First-principles data

| Compound | Symmetry | Functional | Remark | Energy of mixing from NiGa3 and FeGa3 in the P42/mnm structure [meV/atom] |
|---|---|---|---|---|
| FeNiGa₆ | Pmn2₁ | hybrid DFT (HSE06) | doubtful: it includes the strain energy of another functional's geometry | -8.030 |